- CaSn<sub>2</sub>S<sub>3</sub> in I4/mmm, tetragonal: DFT-LDA E<sub>form</sub> -1.12 eV per atom
- LaRu<sub>2</sub>GeSi in I4mm, tetragonal: GGA-PBEsol E<sub>form</sub> -0.79 eV per atom
- Sn<sub>2</sub>GeS<sub>6</sub> in P-3m1, trigonal: TPSS (remark: doubtful: it includes the strain energy of another functional's geometry) E<sub>form</sub> -0.35 eV per atom
- C<sub>9</sub>H<sub>6</sub>FNO<sub>3</sub>Te in P-1, triclinic: DFT-LDA E<sub>form</sub> -0.21 eV per atom
- K<sub>2</sub>MoF<sub>6</sub> in P-3m1, trigonal: TPSS E<sub>form</sub> -2.68 eV per atom
- AlInSi<sub>2</sub>O<sub>6</sub> in P312, trigonal: DFT-LDA E<sub>form</sub> -2.13 eV per atom
- NiGeOS in P4/nmm, tetragonal: r²SCAN+rVV10 E<sub>form</sub> -0.61 eV per atom
- In7PAs6 in R3m: DFT-LDA (remark: doubtful: it includes the strain energy of another functional's geometry) E<sub>form</sub> -0.19 eV per atom
- MgCdHg2Te4 in P3m1: r²SCAN E<sub>form</sub> -0.49 eV per atom
- Co<sub>4</sub>Ag<sub>3</sub>Al in Cm, monoclinic, FM: r²SCAN E<sub>form</sub> 0.08 eV per atom
- TaV2Nb2Si10 in I4/mmm: optPBE-vdW (remark: doubtful: it includes the strain energy of another functional's geometry) E<sub>form</sub> -0.28 eV per atom
- Cs<sub>2</sub>K<sub>2</sub>Mg<sub>4</sub>Sb<sub>3</sub>As in I4mm, tetragonal: PET-OMAD-S (machine-learned potential) E<sub>form</sub> -0.61 eV per atom
- FrInCu2S2 in C2/m: GGA-PBEsol E<sub>form</sub> -0.42 eV per atom
- La<sub>6</sub>BiSbSe<sub>6</sub> in Cm, monoclinic: MACE-MPA-0 (machine-learned potential) E<sub>form</sub> -1.72 eV per atom
- K<sub>2</sub>TiWN<sub>4</sub> in I-4, tetragonal: RPA@r²SCAN E<sub>form</sub> -0.77 eV per atom
- SrLa<sub>3</sub>Te<sub>4</sub> in Cmmm, orthorhombic: PET-MAD-S 1.6 (machine-learned potential) E<sub>form</sub> -1.85 eV per atom
- Ti3Se5 in C2/c: MS2 (remark: doubtful: it includes the strain energy of another functional's geometry) E<sub>form</sub> -1.15 eV per atom
- Na<sub>2</sub>CaGe in Fm-3m, cubic: GGA-PBEsol E<sub>form</sub> -0.10 eV per atom
- ScBi<sub>2</sub>Se<sub>4</sub> in R-3m, rhombohedral: PET-OMat-S (machine-learned potential) (remark: doubtful: it includes the strain energy of another functional's geometry) E<sub>form</sub> -0.69 eV per atom
- Ga<sub>5</sub>N<sub>3</sub>Se<sub>3</sub> in Pmm2, orthorhombic: HSE (remark: doubtful: it includes the strain energy of another functional's geometry) E<sub>form</sub> -0.43 eV per atom
- ScFe<sub>2</sub>Ga<sub>4</sub> in I4/mmm, tetragonal: GGA-PBEsol E<sub>form</sub> -0.35 eV per atom
- Rh<sub>5</sub>RuAl<sub>6</sub> in Cmmm, orthorhombic: GGA-PBEsol E<sub>form</sub> -1.05 eV per atom
- BaNb<sub>2</sub>O<sub>6</sub> in Pmma, orthorhombic: vdW-DF2 (remark: doubtful: it includes the strain energy of another functional's geometry) E<sub>form</sub> -3.21 eV per atom
- Mn3Ga in Pm-3m: r²SCAN E<sub>form</sub> -0.10 eV per atom